Relaxed structures from a DFT study of these cases:
- Mg on Ga's site with added H near the interface of amorphous SiO2 on amorphous InGaZnO4
- Mg on Ga's site near the interface of amorphous SiO2 on amorphous InGaZnO4

They can include metastable forms and reference structures, such as a clean host or a free molecule. Learned potentials proposed many of the starting structures, and made any amorphous part.

A periodic cell (Ga19In20MgO150Si35Zn20, charge -1), relaxed in r2SCAN:
245
Lattice="11 0 0 0 11 0 0 0 26.3236" pbc="T T T"
O 4.767 10.329 0.041
Si 9.313 10.092 0.09
O 7.621 9.994 0.164
O 9.763 0.574 0.367
O 6.72 1.912 0.4
O 1.556 7.513 0.522
Zn 8.846 2.161 0.617
O 4.64 3.785 0.562
Zn 0.475 5.809 0.564
Ga 6.283 0.18 0.744
O 2.176 2.538 0.718
O 2.126 10.472 0.824
In 5.416 5.821 0.954
O 9.575 6.064 0.974
O 6.675 7.477 1.139
O 10 9.074 1.176
In 8.661 7.579 1.929
Ga 0.927 8.746 1.927
Zn 3.005 3.912 1.996
O 9.031 3.298 2.142
In 1.94 1.047 2.209
O 1.083 4.776 2.166
O 6.073 10.792 2.502
O 4.31 5.432 2.689
Ga 10.685 3.665 2.819
O 2.723 8.489 2.839
Zn 4.649 9.398 2.753
O 5.977 2.863 3.139
O 10.939 7.528 3.096
O 0.416 2.04 3.233
O 0.741 10.265 3.165
O 3.134 2.537 3.426
O 3.548 10.955 3.356
Zn 7.858 2.589 3.48
O 8.138 8.556 3.667
Ga 5.574 4.531 3.801
Zn 3.675 7.019 3.769
Zn 7.473 10.33 3.847
O 7.023 5.669 3.903
Zn 0.808 5.959 3.894
In 5.083 1.224 4.066
O 8.554 0.906 4.171
Ga 2.27 9.883 4.164
O 5.138 8.243 4.299
O 10.344 4.621 4.415
In 10.638 0.663 4.612
In 9.933 8.246 4.809
O 2.413 6.186 4.934
Zn 6.838 7.427 4.919
Ga 2.568 2.216 5.172
O 6.259 10.894 5.304
O 1.718 0.571 5.402
O 4.786 4.595 5.45
In 8.394 4.973 5.409
O 7.325 3.176 5.498
O 2.617 9.058 5.723
O 10.101 10.014 5.775
O 4.228 1.825 5.938
O 8.597 6.986 5.867
Zn 5.1 9.335 6.012
O 1.843 3.62 6.108
O 0.186 7.138 6.107
O 10.152 1.961 6.211
Zn 10.912 3.757 6.2
In 7.976 1.261 6.33
Ga 3.149 4.989 6.286
Ga 1.905 7.568 6.526
Ga 5.644 3.553 6.783
O 6.238 7.954 6.988
O 9.553 4.809 7.226
In 2.115 10.564 7.294
O 2.975 6.409 7.445
Ga 9.994 6.684 7.497
O 6.208 1.904 7.555
O 6.697 4.896 7.646
O 4.269 10.167 7.562
Zn 9.975 9.985 7.726
Ga 4.639 0.968 7.76
O 3.99 3.981 7.803
O 7.946 10.694 7.867
Ga 7.48 8.851 7.996
Zn 10.564 1.821 8.213
O 9.228 8.236 8.24
O 1.608 8.697 8.201
O 0.382 0.097 8.363
O 2.886 1.32 8.402
O 8.657 2.196 8.356
Zn 5.639 6.448 8.44
Ga 2.59 3.132 8.625
Ga 8.022 3.953 8.62
O 0.749 3.336 8.814
O 0.325 6.259 8.789
Ga 7.162 1.176 9.299
In 2.251 7.027 9.404
O 4.384 7.574 9.476
O 5.286 0.589 9.625
Ga 10.788 4.732 9.632
O 6.887 8.849 9.748
In 4.846 9.536 9.817
O 6.856 3.047 9.887
O 8.978 4.911 9.852
Zn 0.998 9.672 9.952
O 3.366 3.117 10.392
Zn 5.212 3.832 10.513
O 6.01 5.695 10.489
O 2.926 10.118 10.714
O 10.367 10.326 10.721
O 3.134 5.756 10.764
O 7.843 0.555 10.937
In 3.153 1.124 10.921
In 8.496 9.424 10.968
O 1.37 8.09 11.139
Mg 7.883 5.821 11.197
O 0.455 4.982 11.341
Ga 4.651 6.648 11.32
O 9.785 2.525 11.373
Zn 2.269 4.266 11.568
Ga 10.564 0.889 11.698
O 9.011 7.371 11.666
In 7.763 2.596 11.799
O 1.274 1.6 11.861
O 4.748 8.435 12.042
O 5.639 2.502 12.192
In 0.116 6.925 12.323
Zn 10.447 3.872 12.602
O 7.617 4.532 12.639
In 2.68 8.904 12.737
O 7.57 9.405 12.873
O 3.564 1.14 13.026
O 4.536 5.643 13.107
O 9.942 0.032 13.29
Si 5.087 1.549 13.436
O 2.163 6.861 13.44
O 5.894 0.134 13.513
Zn 7.9 0.189 13.521
O 2.382 4.15 13.504
Ga 5.756 9.164 13.506
Zn 8.536 7.843 13.584
O 10.198 5.529 13.655
O 10.435 8.392 13.737
O 1.384 10.205 13.753
In 1.835 2.003 13.927
In 6.035 4.249 13.944
Si 3.077 5.594 13.912
O 8.189 2.028 14.009
O 10.809 2.678 14.114
Si 10.839 9.912 14.103
O 6.61 7.715 14.429
O 4.081 9.213 14.498
O 5.174 2.528 14.693
Si 9.424 2.527 14.955
Si 9.729 5.437 15.191
O 9.034 4.012 15.501
O 3.389 5.649 15.507
O 8.64 6.641 15.452
O 6.33 5.301 15.633
Si 6.985 6.731 15.667
O 10.354 10.095 15.659
O 2.115 2.003 15.912
O 0.016 5.628 16.138
Si 4.055 9.695 16.059
O 9.684 1.576 16.235
O 5.376 10.611 16.24
O 2.736 10.507 16.497
O 7.888 10.746 16.524
Si 9.486 0.024 16.642
Si 3.581 5.118 17.018
Si 2.464 1.006 17.094
O 4.389 3.74 17.054
O 6.656 7.426 17.091
O 4.224 8.473 17.095
Si 6.492 0.188 17.235
O 6.306 1.79 17.388
Si 0.568 5.485 17.632
O 2.087 4.936 17.656
Si 4.952 2.524 17.924
Si 5.245 7.508 17.886
O 3.778 1.414 17.977
O 4.436 6.118 17.979
O 1.265 0.968 18.183
O 9.947 10.751 18.163
O 0.538 6.982 18.268
O 10.584 4.529 18.502
O 6.39 10.547 18.726
Si 10.933 0.706 19.023
O 10.074 2.051 19.303
O 5.69 8.084 19.348
O 5.331 3.078 19.411
O 2.568 8.105 19.596
Si 1.121 7.378 19.706
Si 10.338 3.562 19.77
Si 5.818 9.616 19.904
O 0.316 0.025 20.431
O 3.112 4.024 20.442
O 4.294 9.967 20.352
O 0.129 8.394 20.482
O 1.311 6.031 20.569
O 0.65 3.512 20.705
Si 4.694 3.843 20.663
O 9.102 4.099 20.696
O 5.273 5.348 20.862
Si 3.3 8.808 20.867
Si 1.763 4.585 21.099
O 6.688 9.791 21.25
Si 0.586 9.716 21.317
O 4.029 7.637 21.735
O 2.145 9.536 21.732
O 4.949 3.001 22.02
Si 5.013 6.399 22.063
Si 8.81 3.956 22.281
O 6.474 6.965 22.41
O 7.528 3.018 22.533
O 1.918 4.746 22.694
O 10.786 9.839 22.694
O 8.889 8.035 22.832
Si 6.718 10.36 22.785
O 6.044 0.829 22.895
Si 6.091 2.429 23.004
O 10.148 3.417 23.007
O 8.524 5.404 23.011
O 8.299 10.598 23.105
Si 7.843 6.877 23.219
O 4.38 5.563 23.329
Si 9.409 9.473 23.406
O 6.059 9.347 23.833
Si 2.925 5.077 23.899
O 5.767 2.906 24.52
Si 10.568 3.446 24.578
O 2.377 6.365 24.733
O 0.743 2.365 24.816
O 2.974 3.708 24.776
O 7.573 6.924 24.825
O 9.684 9.405 24.987
O 2.994 0.94 25.117
O 2.839 9.107 25.086
O 10.909 4.942 25.155
O 9.137 3.182 25.334
Si 2.252 2.386 25.43
In 8.707 5.276 25.648
Si 2.763 7.598 25.722
In 6.191 8.468 25.652
Si 3.165 10.5 25.902
Si 5.944 3.233 26.096
O 4.314 7.301 26.202
O 6.879 4.567 26.317

A periodic cell (Ga19In20MgO150Si35Zn20, charge +1), relaxed in HSE06:
245
Lattice="11 0 0 0 11 0 0 0 26.3236" pbc="T T T"
Si 9.326 10.052 0.107
O 4.754 10.273 0.071
O 7.632 9.921 0.194
O 6.718 1.861 0.404
O 9.755 0.518 0.465
O 1.561 7.445 0.53
Zn 8.847 2.128 0.575
O 4.654 3.716 0.583
Zn 0.424 5.765 0.607
Ga 6.292 0.122 0.733
O 2.174 2.443 0.746
O 2.131 10.388 0.84
In 5.385 5.765 0.911
O 9.511 6.019 0.984
O 6.586 7.459 1.138
O 10.015 9.005 1.17
In 8.576 7.59 1.8
Ga 0.966 8.675 1.909
Zn 3.026 3.807 1.983
In 1.94 0.947 2.223
O 9.101 3.161 2.193
O 1.084 4.666 2.193
O 6.088 10.745 2.505
O 4.341 5.349 2.696
Zn 4.662 9.325 2.697
O 2.786 8.401 2.842
Ga 10.746 3.519 2.866
O 0.078 7.411 3.088
O 6.048 2.754 3.227
O 0.789 10.175 3.164
O 0.496 1.929 3.37
O 3.552 10.883 3.37
Zn 7.91 2.397 3.456
O 3.17 2.481 3.487
O 8.206 8.495 3.617
Ga 5.577 4.429 3.787
Zn 3.716 6.938 3.773
Zn 7.478 10.25 3.837
O 7.035 5.535 3.901
Zn 0.879 5.824 3.891
In 5.079 1.134 4.055
Ga 2.302 9.764 4.161
O 8.604 0.781 4.265
O 5.192 8.175 4.267
O 10.43 4.437 4.502
In 10.678 0.515 4.684
In 10.005 8.06 4.728
Zn 6.905 7.348 4.784
O 2.476 6.053 4.994
Ga 2.595 2.092 5.203
In 8.468 4.87 5.296
O 6.27 10.854 5.311
O 1.764 0.461 5.457
O 4.81 4.463 5.466
O 7.357 3.104 5.664
O 2.724 8.94 5.714
O 10.445 9.742 5.723
O 8.641 6.875 5.774
O 4.272 1.737 5.966
Zn 5.128 9.307 5.961
O 0.276 6.972 6.115
O 1.894 3.447 6.322
Zn 10.88 3.524 6.313
Ga 3.205 4.856 6.303
In 7.946 1.136 6.395
O 10.114 1.735 6.356
Ga 2.007 7.436 6.522
Ga 5.728 3.456 6.762
O 6.282 7.936 6.905
O 9.476 4.681 7.207
In 2.154 10.38 7.289
O 3.296 6.358 7.428
Ga 10.14 6.46 7.492
Zn 10.08 9.664 7.607
O 4.347 10.061 7.633
O 8.212 10.419 7.631
Ga 4.61 0.882 7.746
O 6.189 1.815 7.675
O 6.541 4.904 7.745
O 3.995 3.817 7.891
Zn 5.289 6.583 7.922
Ga 7.571 8.722 7.93
O 1.737 8.473 8.171
O 2.848 1.166 8.347
O 9.226 7.868 8.328
Zn 10.408 1.512 8.353
Ga 2.385 2.946 8.439
O 0.411 10.822 8.363
O 8.538 2.191 8.542
Ga 8.035 4.035 8.561
O 0.545 5.945 8.698
O 0.561 3.11 8.82
Ga 6.946 1.49 9.526
In 2.358 6.899 9.45
O 4.602 7.5 9.585
O 5.252 0.567 9.735
Ga 10.794 4.576 9.735
O 7.076 8.761 9.746
Zn 4.831 4.04 9.784
O 8.986 5.059 9.778
O 6.656 3.34 9.936
In 4.904 9.506 9.884
Zn 0.97 9.7 10.018
O 3.139 3.036 10.245
Mg 8.156 6.778 10.287
O 3.602 5.527 10.601
O 10.365 10.631 10.685
O 2.913 10.123 10.76
In 3.077 1.127 10.906
In 8.528 9.747 10.961
O 7.819 0.86 11.062
O 1.452 8.054 11.059
O 0.621 5.099 11.303
O 6.543 5.943 11.251
O 9.791 2.884 11.422
Ga 4.81 6.705 11.483
O 9.214 7.708 11.547
Zn 2.431 4.276 11.569
Ga 10.469 1.168 11.721
In 7.759 3.15 11.783
O 1.23 1.688 11.91
O 4.763 8.538 12.053
In 0.119 7.044 12.315
O 5.745 2.712 12.411
O 7.125 5.197 12.36
Zn 10.892 3.988 12.761
In 2.689 9.031 12.764
O 7.528 9.566 12.775
O 3.59 1.221 12.944
O 9.854 0.185 13.243
O 4.391 5.831 13.176
Zn 7.814 0.497 13.255
Si 5.068 1.65 13.492
O 2.237 4.355 13.475
O 2.079 7.064 13.478
Zn 8.512 8.003 13.476
Ga 5.769 9.312 13.535
O 5.892 0.257 13.588
O 10.193 5.644 13.617
O 10.431 8.549 13.695
O 1.315 10.403 13.73
O 8.184 2.369 13.838
In 1.76 1.665 13.982
In 5.681 4.323 13.986
Si 2.922 5.756 13.964
Si 10.749 10.072 14.075
O 10.834 2.673 14.152
O 6.636 7.868 14.396
O 4.047 9.348 14.477
O 4.951 2.577 14.78
Si 9.392 2.673 14.91
Si 9.751 5.591 15.176
O 8.657 6.789 15.392
O 9.083 4.16 15.47
O 6.42 5.378 15.473
O 3.315 5.722 15.53
Si 7.006 6.834 15.599
O 10.295 10.256 15.617
O 2.073 1.999 15.906
O 0.02 5.771 16.14
Si 4.021 9.755 16.074
O 9.475 1.675 16.164
O 5.331 10.662 16.275
O 2.698 10.546 16.523
Si 9.394 0.13 16.629
O 7.822 10.77 16.572
O 6.617 7.434 17.04
O 4.196 8.482 17.028
Si 2.434 1.049 17.129
O 4.362 3.823 17.055
Si 3.517 5.178 17.05
Si 6.442 0.249 17.275
O 6.264 1.855 17.373
O 2.031 4.972 17.668
Si 0.521 5.551 17.652
Si 4.922 2.597 17.922
Si 5.221 7.55 17.856
O 3.748 1.49 17.975
O 4.393 6.177 17.977
O 9.924 10.85 18.116
O 1.244 1.031 18.214
O 0.517 7.022 18.323
O 10.522 4.579 18.48
O 6.33 10.643 18.771
Si 10.899 0.759 19.031
O 10.036 2.101 19.297
O 5.68 8.15 19.293
O 5.312 3.142 19.4
O 2.553 8.124 19.642
Si 10.299 3.612 19.758
Si 1.109 7.398 19.762
Si 5.793 9.655 19.917
O 0.263 0.038 20.419
O 4.277 9.983 20.388
O 3.096 4.029 20.46
O 0.112 8.411 20.526
O 1.312 6.051 20.618
O 0.623 3.547 20.665
Si 4.679 3.874 20.671
O 9.085 4.142 20.712
O 5.234 5.385 20.872
Si 3.279 8.835 20.91
Si 1.744 4.586 21.109
Si 0.561 9.75 21.328
O 6.677 9.78 21.257
O 2.119 9.583 21.749
O 4.019 7.669 21.777
O 4.966 3.021 22.012
Si 4.979 6.409 22.092
Si 8.808 3.96 22.292
O 7.536 3.015 22.547
O 6.445 6.944 22.469
O 1.885 4.678 22.71
O 10.756 9.875 22.698
Si 6.697 10.358 22.785
O 6.033 0.829 22.87
O 8.872 8.032 22.86
Si 6.094 2.424 22.99
O 10.149 3.416 23.011
O 8.518 5.395 23.057
O 8.269 10.587 23.134
Si 7.833 6.871 23.241
O 4.333 5.545 23.332
Si 9.394 9.477 23.413
O 6.024 9.368 23.848
Si 2.893 5.025 23.903
O 5.767 2.872 24.518
Si 10.562 3.42 24.579
O 2.334 6.311 24.732
O 0.723 2.332 24.849
O 2.95 3.667 24.808
O 7.57 6.917 24.853
O 9.697 9.416 24.992
O 2.971 0.881 25.137
O 2.83 9.051 25.092
O 10.883 4.904 25.19
O 9.124 3.152 25.321
Si 2.236 2.331 25.444
In 8.694 5.241 25.617
In 6.149 8.429 25.617
Si 2.743 7.536 25.705
Si 3.155 10.439 25.905
Si 5.95 3.182 26.089
O 4.295 7.229 26.169
O 6.872 4.524 26.321

A periodic cell (Ga19In20MgO150Si35Zn20, net moment 1 μB), relaxed in HSE06:
245
Lattice="11 0 0 0 11 0 0 0 26.3236" pbc="T T T"
O 4.756 10.35 0.02
Si 9.306 10.102 0.068
O 7.615 9.995 0.164
O 9.749 0.579 0.347
O 6.706 1.926 0.405
O 1.565 7.527 0.521
Zn 8.841 2.175 0.572
O 4.638 3.801 0.556
Zn 0.454 5.835 0.555
Ga 6.272 0.188 0.721
O 2.175 2.527 0.708
O 2.137 10.473 0.825
In 5.4 5.832 0.927
O 9.551 6.089 0.967
O 6.661 7.483 1.107
O 10.002 9.091 1.155
In 8.637 7.628 1.861
Ga 0.949 8.763 1.911
Zn 3.018 3.898 1.975
O 9.066 3.276 2.131
In 1.947 1.046 2.197
O 1.086 4.775 2.155
O 6.066 10.809 2.483
O 4.335 5.443 2.688
Zn 4.644 9.419 2.737
Ga 10.71 3.652 2.808
O 2.744 8.499 2.842
O 10.992 7.54 3.087
O 5.991 2.865 3.179
O 0.757 10.274 3.152
O 0.447 2.038 3.252
O 3.144 2.538 3.428
Zn 7.869 2.587 3.449
O 3.544 10.969 3.367
O 8.171 8.58 3.622
Ga 5.581 4.538 3.802
Zn 3.689 7.028 3.765
Zn 7.486 10.358 3.808
O 7.032 5.66 3.9
Zn 0.839 5.953 3.861
In 5.071 1.234 4.06
O 8.567 0.929 4.18
Ga 2.272 9.884 4.158
O 5.157 8.261 4.284
O 10.364 4.611 4.405
In 10.646 0.661 4.603
Zn 6.88 7.45 4.824
In 9.968 8.231 4.768
O 2.427 6.19 4.96
Ga 2.561 2.198 5.163
O 6.278 10.933 5.277
O 1.709 0.564 5.419
In 8.434 4.989 5.358
O 7.345 3.219 5.546
O 4.801 4.588 5.459
O 2.617 9.069 5.72
O 10.111 9.996 5.718
O 8.629 6.992 5.811
O 4.21 1.794 5.941
Zn 5.146 9.392 5.971
O 1.836 3.617 6.088
O 0.238 7.173 6.119
O 10.155 1.933 6.224
Zn 10.898 3.734 6.185
In 7.974 1.281 6.311
Ga 3.154 4.957 6.27
Ga 1.977 7.553 6.518
Ga 5.668 3.564 6.791
O 6.265 8.008 6.947
O 9.545 4.83 7.211
In 2.128 10.541 7.29
O 3.208 6.461 7.405
Ga 10.045 6.677 7.471
O 6.202 1.909 7.552
Zn 9.964 9.966 7.648
O 4.283 10.152 7.558
O 6.609 4.922 7.732
Ga 4.641 0.956 7.753
O 3.948 3.95 7.787
O 7.966 10.687 7.831
Zn 5.349 6.557 8.016
Ga 7.511 8.837 8.015
Zn 10.554 1.773 8.211
O 9.255 8.204 8.218
O 1.705 8.653 8.222
O 0.384 0.029 8.358
O 2.889 1.28 8.431
O 8.648 2.22 8.352
Ga 2.583 3.088 8.629
Ga 8.005 3.981 8.62
O 0.435 6.2 8.723
O 0.747 3.286 8.834
Ga 7.173 1.177 9.26
In 2.319 7.015 9.419
O 4.513 7.509 9.538
O 5.322 0.563 9.597
Ga 10.827 4.725 9.611
O 9.014 4.92 9.835
O 6.933 8.879 9.765
In 4.873 9.521 9.798
O 6.872 3.044 9.912
Zn 0.983 9.635 9.95
O 3.358 3.079 10.406
Zn 5.209 3.76 10.556
O 2.964 10.09 10.72
O 3.204 5.736 10.758
O 10.387 10.33 10.778
O 7.861 0.572 10.898
In 3.088 1.091 10.918
O 6.093 5.533 10.942
In 8.493 9.487 11.015
Mg 8.006 5.918 11.144
O 1.399 8.062 11.146
O 0.482 5.002 11.326
O 9.78 2.532 11.448
Ga 4.684 6.632 11.4
Zn 2.306 4.282 11.578
O 9.058 7.435 11.683
Ga 10.554 0.883 11.759
In 7.766 2.542 11.792
O 1.261 1.593 11.906
O 4.74 8.408 12.09
O 5.683 2.534 12.272
In 0.121 6.939 12.345
Zn 10.6 3.844 12.621
O 7.468 4.632 12.595
In 2.68 8.893 12.758
O 7.568 9.429 12.916
O 3.575 1.15 12.993
O 4.447 5.635 13.191
O 9.925 0.023 13.346
O 5.898 0.134 13.546
Si 5.083 1.531 13.457
O 2.311 4.149 13.521
O 2.106 6.861 13.478
Ga 5.754 9.149 13.536
O 10.134 5.51 13.626
Zn 8.546 7.873 13.617
Zn 7.894 0.182 13.688
O 10.448 8.387 13.776
O 1.379 10.198 13.756
In 1.855 1.968 13.961
O 8.198 2.082 13.98
In 5.863 4.244 13.991
Si 2.989 5.589 13.973
O 10.832 2.662 14.144
Si 10.844 9.906 14.142
O 6.619 7.702 14.446
O 4.078 9.216 14.51
O 5.105 2.496 14.724
Si 9.435 2.538 14.957
Si 9.736 5.439 15.191
O 9.044 4.017 15.5
O 8.653 6.642 15.46
O 6.377 5.27 15.609
O 3.325 5.622 15.554
Si 7 6.711 15.675
O 10.36 10.092 15.694
O 2.111 1.95 15.928
O 0.032 5.626 16.12
Si 4.056 9.675 16.079
O 9.659 1.57 16.221
O 5.369 10.599 16.255
O 2.737 10.472 16.528
O 7.872 10.765 16.487
Si 9.472 0.027 16.656
Si 2.452 0.968 17.123
O 4.358 3.728 17.077
Si 3.542 5.101 17.068
O 6.657 7.369 17.104
O 4.244 8.438 17.081
Si 6.482 0.185 17.244
O 6.277 1.782 17.403
Si 0.541 5.493 17.638
O 2.052 4.925 17.698
Si 4.924 2.512 17.95
Si 5.25 7.48 17.897
O 3.757 1.399 18.001
O 4.42 6.104 17.994
O 1.242 0.921 18.19
O 9.9 10.768 18.18
O 0.519 6.991 18.26
O 10.536 4.548 18.486
O 6.416 10.528 18.72
Si 10.907 0.707 19.038
O 10.072 2.067 19.283
O 5.702 8.077 19.341
O 5.302 3.071 19.427
O 2.553 8.115 19.575
Si 1.11 7.389 19.696
Si 10.312 3.578 19.757
Si 5.823 9.609 19.898
O 4.295 9.96 20.318
O 0.272 0.034 20.449
O 3.095 4.02 20.471
O 0.123 8.406 20.47
O 1.31 6.045 20.554
O 0.626 3.542 20.684
Si 4.675 3.841 20.681
O 9.074 4.095 20.681
Si 3.291 8.815 20.842
O 5.255 5.345 20.861
Si 1.742 4.6 21.1
O 6.679 9.799 21.244
Si 0.579 9.719 21.314
O 4.017 7.645 21.709
O 2.144 9.557 21.702
O 4.946 3 22.03
Si 4.99 6.403 22.052
Si 8.796 3.964 22.267
O 6.446 6.966 22.415
O 7.522 3.023 22.535
O 1.877 4.766 22.694
O 10.797 9.813 22.7
O 8.868 8.039 22.814
Si 6.728 10.371 22.773
O 6.053 0.834 22.897
Si 6.092 2.432 23.006
O 10.137 3.437 22.992
O 8.508 5.414 22.979
O 8.311 10.604 23.072
Si 7.829 6.879 23.198
O 4.341 5.574 23.309
Si 9.403 9.469 23.388
O 6.079 9.362 23.828
Si 2.896 5.085 23.89
O 5.767 2.909 24.521
Si 10.551 3.476 24.561
O 2.364 6.369 24.738
O 0.717 2.392 24.822
O 2.95 3.716 24.767
O 7.57 6.921 24.806
O 9.658 9.405 24.971
O 2.959 0.942 25.101
O 10.88 4.967 25.148
O 2.83 9.115 25.077
O 9.119 3.217 25.312
Si 2.23 2.392 25.417
In 8.693 5.295 25.642
In 6.193 8.47 25.623
Si 2.76 7.608 25.709
Si 3.155 10.509 25.886
Si 5.94 3.245 26.091
O 4.311 7.31 26.182
O 6.869 4.58 26.318

A periodic cell (Ga19In20MgO150Si35Zn20, charge -1), relaxed in HSE06:
245
Lattice="11 0 0 0 11 0 0 0 26.3236" pbc="T T T"
O 7.632 9.934 0.148
Si 9.323 10.031 0.087
O 9.767 0.51 0.35
O 6.739 1.87 0.358
O 4.667 3.738 0.53
O 1.561 7.479 0.527
Zn 8.87 2.114 0.586
Zn 0.448 5.772 0.636
Ga 6.304 0.141 0.71
O 2.201 2.498 0.727
O 2.191 10.471 0.811
In 5.398 5.769 0.899
O 9.538 6.02 0.989
O 6.651 7.426 1.12
O 9.989 9.016 1.185
In 8.626 7.556 1.889
Zn 2.986 3.862 2.021
Ga 0.959 8.654 1.967
In 1.962 0.992 2.214
O 9.07 3.149 2.18
O 1.063 4.699 2.216
O 6.107 10.725 2.458
O 4.342 5.356 2.66
O 2.763 8.418 2.838
Zn 4.685 9.332 2.752
Ga 10.696 3.559 2.882
O 6.021 2.764 3.115
O 0.002 7.427 3.102
O 0.811 10.207 3.125
O 0.463 1.949 3.297
O 3.575 10.902 3.325
Zn 7.91 2.419 3.515
O 3.151 2.499 3.467
O 8.192 8.47 3.676
Ga 5.587 4.427 3.754
Zn 3.701 6.94 3.751
Zn 7.449 10.227 3.857
In 5.098 1.153 4.016
O 7.042 5.525 3.964
Zn 0.787 5.846 4.01
O 8.635 0.713 4.237
Ga 2.313 9.822 4.159
O 5.191 8.136 4.25
O 10.346 4.465 4.492
In 10.709 0.537 4.651
In 9.978 8.107 4.798
Zn 6.868 7.319 4.87
O 2.485 6.081 4.97
Ga 2.637 2.174 5.222
O 6.171 10.792 5.239
O 1.831 0.513 5.399
O 4.809 4.459 5.418
O 7.362 2.927 5.453
In 8.299 4.841 5.543
O 2.776 8.965 5.679
O 10.678 9.753 5.727
O 4.347 1.844 5.93
O 8.629 6.891 5.856
O 0.272 6.916 6.044
Zn 5.056 9.278 5.987
Zn 10.934 3.593 6.239
O 10.215 1.777 6.306
O 1.939 3.543 6.287
Ga 3.27 4.937 6.325
In 8.033 1.124 6.379
Ga 1.994 7.467 6.466
Ga 5.702 3.341 6.67
O 6.199 7.888 6.979
O 9.596 4.681 7.237
In 2.076 10.435 7.26
O 6.842 4.66 7.383
O 3.256 6.42 7.437
O 8.264 10.338 7.374
Ga 10.066 6.536 7.454
O 6.216 1.691 7.611
Zn 10.145 9.684 7.619
O 4.261 10.121 7.617
Ga 4.545 0.927 7.728
O 4.087 3.875 7.901
Ga 7.555 8.723 7.915
O 1.536 8.542 8.012
O 2.778 1.278 8.172
Zn 10.481 1.612 8.335
Zn 5.199 6.81 8.295
O 9.258 8.009 8.263
O 8.577 2.093 8.434
Ga 2.465 3.037 8.508
O 0.392 10.907 8.46
Ga 8.059 3.91 8.562
O 0.425 6.071 8.708
O 0.635 3.195 8.855
Ga 6.886 1.423 9.423
In 2.116 7.094 9.428
O 4.128 7.831 9.591
O 6.86 9.098 9.604
O 5.046 0.744 9.717
Ga 10.763 4.647 9.652
Zn 4.95 4.183 9.811
O 8.956 4.899 9.816
O 6.7 3.253 9.857
In 4.796 9.693 9.882
Zn 0.94 9.893 10.138
O 5.911 5.968 10.18
O 3.22 3.132 10.287
O 3.169 5.747 10.623
O 7.66 0.698 10.916
In 8.394 9.613 10.931
O 2.841 10.268 10.854
O 10.264 10.52 10.857
Mg 7.777 5.927 11.007
In 3.219 1.259 11.111
O 1.26 8.17 11.101
O 0.411 5.06 11.345
Ga 4.594 6.764 11.265
O 9.681 2.618 11.472
Zn 2.244 4.33 11.511
O 8.91 7.472 11.577
In 7.638 2.758 11.8
Ga 10.529 1.038 11.88
O 1.253 1.72 11.991
O 4.72 8.538 12.064
O 5.599 2.435 12.242
In 10.983 7.019 12.286
O 7.429 4.715 12.513
Zn 10.407 3.978 12.643
In 2.637 8.978 12.756
O 7.487 9.546 12.812
O 4.475 5.787 13.046
O 3.534 1.208 13.197
O 9.887 0.135 13.428
O 2.104 6.949 13.388
O 2.369 4.255 13.459
Zn 8.423 7.932 13.479
Ga 5.71 9.256 13.543
Zn 7.847 0.296 13.59
Si 5.08 1.614 13.551
O 5.862 0.194 13.721
O 10.098 5.632 13.666
O 10.303 8.46 13.709
O 1.302 10.179 13.772
In 5.936 4.375 13.882
Si 3.034 5.706 13.874
In 1.823 2.188 14.014
O 8.157 2.163 13.998
O 10.776 2.787 14.157
Si 10.766 9.943 14.15
O 6.636 7.827 14.419
O 4.038 9.257 14.534
O 5.162 2.678 14.734
Si 9.382 2.609 14.976
Si 9.677 5.524 15.222
O 9.005 4.089 15.54
O 3.358 5.708 15.465
O 8.604 6.71 15.535
O 6.273 5.416 15.563
Si 6.961 6.823 15.664
O 10.314 10.092 15.716
O 2.046 2.099 15.989
O 10.987 5.703 16.14
Si 3.997 9.748 16.089
O 9.636 1.605 16.216
O 5.332 10.621 16.324
O 2.698 10.6 16.494
O 7.85 10.791 16.547
Si 9.447 0.063 16.661
O 4.368 3.8 17.043
Si 3.556 5.172 16.981
Si 2.426 1.076 17.135
O 6.573 7.524 17.063
O 4.115 8.52 17.121
Si 6.462 0.225 17.276
O 6.27 1.827 17.389
O 2.065 4.979 17.611
Si 0.551 5.533 17.626
Si 4.929 2.586 17.915
O 4.399 6.168 17.949
Si 5.177 7.571 17.876
O 3.747 1.489 17.998
O 1.248 0.986 18.238
O 9.908 10.808 18.181
O 0.55 7.015 18.29
O 10.578 4.569 18.499
O 6.391 10.608 18.774
Si 10.902 0.736 19.054
O 10.058 2.091 19.315
O 5.649 8.134 19.332
O 5.334 3.145 19.387
O 2.58 8.136 19.628
Si 1.143 7.396 19.726
Si 10.332 3.603 19.765
Si 5.815 9.647 19.922
O 4.302 10.004 20.398
O 0.262 0.036 20.457
O 3.11 3.996 20.47
O 0.144 8.401 20.503
O 1.352 6.044 20.57
O 0.644 3.541 20.691
Si 4.697 3.864 20.661
O 9.111 4.138 20.706
O 5.229 5.383 20.857
Si 3.304 8.844 20.898
Si 1.768 4.59 21.105
Si 0.58 9.731 21.331
O 6.707 9.773 21.254
O 2.142 9.582 21.74
O 4.033 7.675 21.767
O 5.006 3.006 21.992
Si 4.994 6.414 22.075
Si 8.833 3.951 22.287
O 6.468 6.938 22.425
O 7.573 2.984 22.523
O 1.902 4.741 22.699
O 10.789 9.82 22.712
O 8.888 8.008 22.825
Si 6.734 10.341 22.787
O 6.069 0.814 22.875
Si 6.128 2.412 22.98
O 10.173 3.426 23.012
O 8.52 5.383 23.03
O 8.31 10.567 23.124
Si 7.842 6.858 23.223
O 4.357 5.563 23.323
Si 9.414 9.437 23.414
O 6.07 9.331 23.828
Si 2.909 5.071 23.901
O 5.797 2.89 24.49
Si 10.585 3.442 24.586
O 2.364 6.361 24.725
O 0.754 2.36 24.834
O 2.967 3.707 24.781
O 7.58 6.906 24.826
O 9.695 9.34 24.989
O 3.009 0.933 25.094
O 2.84 9.089 25.082
O 10.908 4.929 25.183
O 9.154 3.167 25.329
Si 2.267 2.371 25.435
In 8.714 5.255 25.637
In 6.184 8.44 25.637
Si 2.755 7.583 25.717
Si 3.191 10.491 25.876
Si 5.971 3.196 26.068
O 4.308 7.271 26.185
O 6.893 4.536 26.298
O 4.798 10.309 26.304
